First-principles data

Compound & Symmetry & System & Method & Remark & Result \\
\hline
ordered Al$_{0.5}$Ga$_{0.5}$P$_{0.75}$As$_{0.25}$ & Pm & - & DFT-LDA & - & hole eff. mass (directional harmonic avg.) 0.296 m0 \\
ordered ZnS$_{0.5}$Se$_{0.5}$ & P3m1 & +2.25% equibiaxial strain in (0001), other strain components zero & DFT-LDA & - & hole eff. mass (directional harmonic avg.) 0.303 m0; strain-induced change in total energy 10.48 meV atom⁻¹; mean biaxial stress (tension positive) 3.736 GPa \\
Al5InP6 & P31m & - & RPBE & - & hole eff. mass (directional harmonic avg.) 0.399 m0 \\
Al3P2As & P3m1 & - & mBJ & - & hole eff. mass (directional harmonic avg.) 0.383 m0 \\
layered perovskite La$_{2}$Na$_{2}$O$_{10}$Ti$_{3}$ & - & biaxially strained by +4.5% in the (001) plane & r²SCAN & - & hole eff. mass (directional harmonic avg.) 1.567 m0 \\
In$_{2}$S$_{3}$ & Cc & - & r²SCAN & - & hole eff. mass (directional harmonic avg.) 0.805 m0 \\
O$_{5}$SnW & C2 & - & r²SCAN & - & hole eff. mass (directional harmonic avg.) 3.119 m0 \\
S$_{5}$Ta$_{2}$ & Pbam & - & RPBE & doubtful & hole eff. mass (directional harmonic avg.) 0.674 m0 \\